Calculated properties

DFT-r2SCAN predicts that Zr₃NbN (Pm3̄m, #221) has an atomic volume of 18.2 Å^3/atom.
r2SCAN+rVV10 predicts that P63/mmc Os(0001) on P-3m1 Mg3Sb2(10-11), fit 2 (remark: this method failed a lab check: work of separation) has a work of separation (WoS) of 2.10 J/m^2.
r2SCAN+rVV10 gives fcc Pd(111)/trigonal Ta₂C(011̄1) a work of separation (WoS) of 4.35 J/m^2, a shortest nearest-neighbour distance across the interface of 2.27 Å and a ΔΦ (Pd relative to Ta₂C) of 0.756 eV.
r2SCAN+rVV10 gives Ni(001) on MgTiO3(10−14) (ilmenite structure) a vertical distance across the interface of 1.39 Å.